{"compound": "MoO2Br2 on the Si-terminated tetragonal MoSi2(112) surface at an initial H coverage of 7.3 atoms/nm²", "system": "1.24 nm² of surface per periodic cell", "method": "rev-vdW-DF2", "remark": "the surface itself rearranges; the layer rearranges into a higher form than its reference, and a lower one may exist", "shortest Mo-Si distance (adsorbate Mo, surface Si) [Å]": 2.49, "minimum Mo-Mo bond length between adsorbate and surface [Å]": 3.17, "shortest Br-Si distance (adsorbate Br, surface Si) [Å]": 2.38, "shortest O-Si distance (adsorbate O, surface Si) [Å]": 1.74, "shortest O-Mo distance (adsorbate O, surface Mo) [Å]": 2.16, "longest molybdenum-bromine bond length in the adsorbate [Å]": 2.77}
{"compound": "MoI/Mo3Si(110) (Si-terminated, Si precoverage 11.8 nm⁻²)", "system": "1.35 nm² of surface per periodic cell", "method": "rev-vdW-DF2", "remark": "the surface itself rearranges", "shortest Mo-Si distance (adsorbate Mo, surface Si) [Å]": 2.50, "minimum Mo-Mo bond length between adsorbate and surface [Å]": 2.87, "intramolecular Mo–I bond length of the adsorbed species [Å]": 2.72}